| compound | space group | case | method | workfunction [eV] |
|---|---|---|---|---|
| GeSi64 | P-43m | (110) surface, ending in GeSi16 over 16 Si | r²SCAN | 4.84 |
| ScPtBi | F-43m | (100) surface, ending in half a plane of Pt over ScBi | r²SCAN | 3.92 |
| Co2Ni7 | P-31m | (10-10) surface, ending in 3 Ni over CoNi2 | r²SCAN | 4.39 |
| hexagonal As2SiTi6(0001) surface | P-62m, No. 189 | top layer Ti3As2, then Ti3Si | r²SCAN | 3.87 |
| cubic Co4MgSc(110) surface | F-43m, No. 216 | top layer 2 Co, then ScMgCo2 | r²SCAN | 3.90 |
| monoclinic CaNb3O8(100) surface | Cm, No. 8 | top layer a half-occupied layer of Ca, then O | r²SCAN | 2.58 |
| orthorhombic BaGa3Sr(170) surface | Cmcm, No. 63 | top layer Ga, then Ga and BaGa | r²SCAN | 3.02 |
| rhombohedral Fe3Ge2V2(01-15) surface | R3m, No. 160 | top layer Ge, then Fe and V | r²SCAN | 4.68 |